Formula & Symmetry & System & Method & Remark & Result \\
\hline
hexagonal intermetallic YbCdSn & P$\bar{6}$2m & electrons as charge carriers & r2SCAN+SOC & The undoped crystal's own electrons and holes change the coefficient by 10 μV/K or more up to 10²⁰ per cm³ at 300 K, up to 10²¹ at 600 K and up to 10²¹ at 900 K, and the second set's often at heavier doping and lower temperature too. Those values hang on the overlap, and on giving electrons and holes the same relaxation time. r2SCAN can close a real gap & Seebeck coefficient at 300 K and a carrier concentration of 1e+18 cm⁻³ -144 μV/K; Seebeck coefficient at 300 K and a carrier concentration of 1e+19 cm⁻³ -144 μV/K; Seebeck coefficient at 300 K and a carrier concentration of 1e+20 cm⁻³ -142 μV/K; Seebeck coefficient at 300 K and a carrier concentration of 1e+21 cm⁻³ -91 μV/K \\
stillwellite-type BGeO$_{5}$Pr & P3$_{1}$ & 600 K & r²SCAN & - & lattice thermal conductivity along the a axis within a single 100 nm grain 1.5 W m⁻¹ K⁻¹; lattice thermal conductivity κ$_{L}$ of an individual 100 nm crystallite along the b axis 1.5 W m⁻¹ K⁻¹; c-axis lattice thermal conductivity of a single 100 nm grain 3.0 W m⁻¹ K⁻¹ \\